[DFT (LDA)] antipolar orthorhombic (Pbca) HfO2 with La on 6.25% of the cation sites and compensating vacancies on 1.56% of the O sites, clamped to the polar phase's (111) plane at -2% biaxial strain, in its own lowest orientation, one quasi-random Hf30La2O63 cell (remark: not checked against measurements): min(apc, bpc, cpc) = 4.940 Å, second-longest pseudocubic lattice parameter = 5.003 Å, largest pseudocubic lattice parameter = 5.169 Å
[DFT-PBEsol] antipolar orthorhombic (Pbca) HfO2 with Sr on 6.25% of the cation sites and compensating vacancies on 3.12% of the O sites, clamped to the polar phase's (111) plane at 0% biaxial strain, in its own lowest orientation, one quasi-random Hf30Sr2O62 cell (remark: not checked against measurements): min(apc, bpc, cpc) = 5.023 Å, second-longest pseudocubic lattice parameter = 5.118 Å, largest pseudocubic lattice parameter = 5.248 Å
[DFT-r2SCAN] polar orthorhombic Hf0.5Zr0.5O2 (space group 29) with cation-site Sr at 3.12% and compensating O vacancies on 1.56% of the O sublattice, in-plane lattice fixed to the polar phase's (001) plane at +3% biaxial strain, most stable orientation of this phase, one Zr16Hf15SrO63 special quasirandom structure (remark: not checked against measurements): min(apc, bpc, cpc) = 4.986 Å, second-longest pseudocubic lattice parameter = 5.209 Å, largest pseudocubic lattice parameter = 5.436 Å
[r²SCAN+rVV10] Hf0.5Zr0.5O2 in the antipolar Pbca structure, dual-substituted on the cation sublattice with 6.25% La and 6.25% Ta, in-plane lattice fixed to the polar phase's (001) plane at +2% biaxial strain, most stable orientation of this phase, one Hf14Zr14La2Ta2O64 special quasirandom structure (remark: not checked against measurements): min(apc, bpc, cpc) = 4.966 Å, second-longest pseudocubic lattice parameter = 5.180 Å, largest pseudocubic lattice parameter = 5.378 Å
[DFT (LDA)] antipolar orthorhombic (Pbca) HfO2 with La on 12.5% of the cation sites and compensating vacancies on 3.12% of the O sites, with the dopants filling adjacent cation planes in turn, normal to the polar phase's c axis, stress-free, Hf28La4O62 cell (remark: not checked against measurements): min(apc, bpc, cpc) = 5.036 Å, second-longest pseudocubic lattice parameter = 5.091 Å, largest pseudocubic lattice parameter = 5.191 Å
[DFT-PBEsol] polar orthorhombic HfO2 (space group 29) with cation-site Mg at 6.25% and compensating O vacancies on 3.12% of the O sublattice, in-plane lattice fixed to the polar phase's (111) plane at 0% biaxial strain, most stable orientation of this phase, one Hf30Mg2O62 special quasirandom structure (remark: not checked against measurements): min(apc, bpc, cpc) = 5.028 Å, second-longest pseudocubic lattice parameter = 5.046 Å, largest pseudocubic lattice parameter = 5.214 Å
[DFT (LDA)] polar orthorhombic Hf0.5Zr0.5O2 (space group 29) with cation-site Ba at 3.12% and compensating O vacancies on 1.56% of the O sublattice, in-plane lattice fixed to the polar phase's (111) plane at 0% biaxial strain, most stable orientation of this phase, one Zr16Hf15BaO63 special quasirandom structure (remark: not checked against measurements): min(apc, bpc, cpc) = 5.002 Å, second-longest pseudocubic lattice parameter = 5.036 Å, largest pseudocubic lattice parameter = 5.216 Å
[r²SCAN+rVV10] t-phase Hf0.5Zr0.5O2 (space group P42/nmc) with 9.38 cation% Sc and 9.38 cation% V, fully relaxed, single Hf13Zr13Sc3V3O64 SQS (remark: not checked against measurements): min(apc, bpc, cpc) = 5.030 Å, second-longest pseudocubic lattice parameter = 5.078 Å, largest pseudocubic lattice parameter = 5.195 Å